Simulation summary

[r²SCAN] Zn3NiSn4P16O48 (P1) (remark: the magnetic order is undecided): largest atomic moment = 1.70 μB, magnetisation = 0.02 T, lead of parallel spins over the best other order = 0.0 meV per magnetic atom
[r²SCAN] Ga3ZnCa2 (Cm): energy of formation = -0.55 eV/atom
[r2SCAN+rVV10] Rb5As2Br2 (Cmce): net moment = 0.00 μB/atom
[r²SCAN] CaSrGe (P4/nmm), (101) surface plane: surface energy = 0.47 J/m2